crystal	space group	case	theory	remark	result
ordered PtS₀.₅Se₀.₅	P4̄m2	-3% uniaxial strain along [110]	DFT-LDA	-	computed smallest direct gap 0.171 eV
Ac1 H1 Na1 Sb1	P6̄m2	+2% uniaxial strain along [0001], other dimensions held	HSE06 hybrid DFT	without LO-TO splitting	highest zone-center phonon 806 cm⁻¹
Ga1 Li1 Se4 Zn2	I4̄2m	-	SevenNet-l3i5 (machine-learned potential)	-	bulk modulus 44 GPa
SiS₂ (silicon disulfide)	P3₂21	-	r2SCAN+D3(BJ)-ATM	-	static dielectric constant 8.3
Ir1 Ni1 W2	Pmm2	-1.5% uniaxial strain along [100]	PET-OMat-S (machine-learned potential)	-	energy relative to the unstrained cell 4.071 meV/atom; uniaxial stress, positive in tension -6.219 GPa
As1 Cu1 Sb1 Sn1	R3m	-	revTPSS	doubtful: it includes the strain energy of another functional's geometry	formation energy 0.18 eV per atom
Al2InP3	P6322	-2.4% biaxial strain in the (10-10) plane	DFT (PBEsol)	-	density of states within about 0.4 eV of the Fermi level 0.277 states/eV per atom; energy relative to the unstrained cell 8.669 meV/atom; mean in-plane stress, positive in tension -3.800 GPa
AlB2-type scandium diboride	P6/mmm	-1.6% biaxial strain in the (0001) plane	HSE06 hybrid DFT	-	lowest optical phonon at the zone centre (negative if imaginary) 434.5 cm⁻¹